DFT results

Calculations on Vac_{Er} in Er2MgSe4 spinel (Δμ at the growth limit of lowest defect ΔH_f) with r2SCAN+rVV10 with HSE06 band edges (remark: further charges may be stable) yield a charge-state +3 formation energy (E_F at the VB maximum) of 1.66 eV, a charge-state +2 formation energy (E_F at the VB maximum) of 1.89 eV, a charge-state +1 formation energy (E_F at the VB maximum) of 2.36 eV, a charge-state -1 formation energy (E_F at the VB maximum) of 4.42 eV, a charge-state -2 formation energy (E_F at the VB maximum) of 4.95 eV and a charge-state -3 formation energy (E_F at the VB maximum) of 6.33 eV. With RPA+ on r2SCAN's orbitals, we obtain for Ge migration by the vacancy mechanism in GeO2 (rutile, charge -4) (remark: not checked against measurements) an activation energy for one hop over the second-shortest distance (3.43 Å) of 3.08 eV.